Calculations on a neutral Se vacancy in ordered CdS0.75Se0.25 in P-4m2, tetragonal (supercell size: 32 atoms, reference: pure elements) with DFT-LDA yield an E_f of 2.7 eV.